{"compound": "hexagonal Fe2Ni7", "space_group": "P-62m", "method": "GGA-PBEsol", "mean density of states in a window of roughly ±0.4 eV centred on E_F [states/eV per atom]": 1.079, "spin polarization near the Fermi level [%]": -48.43, "highest spin magnetic moment among all atomic sites [μ_B]": 2.660}
{"compound": "Ca2MnN3", "space_group": "P-1", "system": "(001) surface, 5.8 Å film", "method": "PBEsol+SOC", "calculated bandgap energy [eV]": 0.2}
{"compound": "tetragonal Co2Pt3", "space_group": "I4/mmm", "method": "HSE", "mean density of states in a window of roughly ±0.2 eV centred on E_F [states/eV per atom]": 0.397, "spin polarization near the Fermi level [%]": -37.04, "highest spin magnetic moment among all atomic sites [μ_B]": 2.397}
{"compound": "(110) tetragonal Ga2GeTe surface", "space_group": "I-42d", "system": "film thickness 12.6 Å", "method": "LDA", "electron affinity [eV]": 4.3}
{"compound": "W5Al", "space_group": "C2/m", "method": "HISS", "mean density of states in a window of roughly ±0.4 eV centred on E_F [states/eV per atom]": 0.369}
{"compound": "tetragonal Cu2Sn", "space_group": "P4/nmm", "system": "Ga dopant on a Sn site (Ga_Sn), 1-in-8 replacement", "method": "HSE", "mean density of states in a window of roughly ±0.4 eV centred on E_F [states/eV per atom]": 0.261}
{"compound": "(001) monoclinic YSeO3F surface", "space_group": "P21/c", "system": "film thickness 3.5 Å", "method": "GGA-PBEsol", "ionization potential (IP) [eV]": 7.5}
{"compound": "hexagonal SrPt3Ga2", "space_group": "P6/mmm", "method": "r²SCAN", "elastic stiffness constant C44 [GPa]": 62.39, "Voigt-Reuss-Hill Poisson ratio ν_VRH": 0.292, "polycrystalline P-wave velocity [km/s]": 4.365, "isotropic aggregate V_S [km/s]": 2.364, "Debye temperature from elastic constants [K]": 297.8}